With hybrid DFT (HSE06), we obtain for antiperovskite Mg<sub>3</sub>AsN a calculated band gap of 2.3 eV.
With diffusion Monte Carlo on cohesion (with LDA's fixed nodes, against r²SCAN), we obtain for hilgardite-1A (Ca<sub>2</sub>B<sub>5</sub>O<sub>9</sub>Cl·H<sub>2</sub>O) a correction by diffusion Monte Carlo to the cohesive energy of -0.05 eV per atom.
Measurements on MgAl2O4 (Fd-3m) find a formation enthalpy of -2299.9 kJ/mol (298 K). Calculations on CaTi2O4-type MgAl<sub>2</sub>O<sub>4</sub> with DFT (r2SCAN) yield an energy of formation of -3.2 eV/atom.
With r²SCAN+U, we obtain for LaBi3Ni4O12 (P1) a largest atomic moment of 1.66 μB, a magnetisation of 0.00 T and a lead of parallel spins over the best other order of -66 meV per magnetic atom.